According to GGA-PBEsol, the (100) facet of α-ZrSi (10.4 Å thick film) has a specific surface energy of 2.58 J/m^2.
According to GGA-PBE, the (100) facet of ordered SrZr0.5Ti0.5O3 [I4/m, tetragonal] (5.6 Å thick film) (remark: doubtful: it includes the strain energy of another functional's geometry) has a specific surface energy of 0.89 J/m^2.
According to MACE-MPA-0 (machine-learned potential), the (10-10) facet of Hf2InC MAX phase (8.6 Å thick film) has a specific surface energy of 2.09 J/m^2.
At the GGA-PBEsol level, the (11-20) facet of Ru4Co3 [R-3m, rhombohedral] (3.9 Å thick film) shows a specific surface energy of 3.04 J/m^2.
According to PET-OMat-S (machine-learned potential), the (110) facet of L10 NiPt [P4/mmm, tetragonal] (5.8 Å thick film) has a specific surface energy of 2.17 J/m^2.
At the GGA-PBEsol level, the (10-10) facet of W2AlN [P63/mmc, hexagonal] (9.8 Å thick film) (remark: doubtful: it includes the strain energy of another functional's geometry) shows a specific surface energy of 2.59 J/m^2.
According to LDA, the (010) facet of Li2TaSbN4 [C2/m, monoclinic] (4.6 Å thick film) has a specific surface energy of 2.36 J/m^2.
At the AM05 level, the (010) surface of PdNiSi2 [Pmc21] (11.9 Å film) (remark: doubtful: it includes the strain energy of another functional's geometry) shows a specific surface energy of 2.05 J/m^2.
According to PET-MAD-S 1.6 (machine-learned potential), the (11-20) facet of GaAlNAs [P3m1, trigonal] (5.3 Å thick film) has a specific surface energy of 0.45 J/m^2.
According to LDA, the (11-20) surface of TaWN2 [P-6m2] (4.4 Å film) (remark: doubtful: it includes the strain energy of another functional's geometry) has a specific surface energy of 3.10 J/m^2.
When TiO2 (anatase, I41/amd) is measured, the mean surface energy is 0.74 J/m² (anhydrous surface). According to optB88-vdW, the (100) facet of anatase TiO2 [I41/amd, tetragonal] (3.8 Å thick film) has a specific surface energy of 0.74 J/m^2.
According to PET-OMat-S (machine-learned potential), the (100) facet of HfNbO4 [Pmmn, orthorhombic] (5.4 Å thick film) has a specific surface energy of 1.29 J/m^2.
At the GGA-PBEsol level, the (110) facet of NiCu3 [Pmmm, orthorhombic] (4.1 Å thick film) (remark: doubtful: it includes the strain energy of another functional's geometry) shows a specific surface energy of 2.23 J/m^2.
According to LDA, the (11-20) surface of Mg3SSeTe [P3m1] (8.6 Å film) (remark: doubtful: it includes the strain energy of another functional's geometry) has a specific surface energy of 0.47 J/m^2.
At the PET-MAD-S 1.6+D3(BJ) (machine-learned potential) level, the (100) surface of alpha-cristobalite GeO2 [P41212] (9.9 Å film) shows a specific surface energy of 0.64 J/m^2.
According to r²SCAN, the (10-10) surface of ScGaN2 [R-3m] (3.6 Å film) has a specific surface energy of 1.86 J/m^2.